- NbMoSi4 [#3]: DFT-r2SCAN elastic constant (C44) 156 GPa, elastic constant (C55) 165 GPa, elastic constant (C66) 153 GPa, elastic constant (C15) -3.0 GPa, elastic constant (C25) 2.7 GPa, elastic constant (C35) -1.9 GPa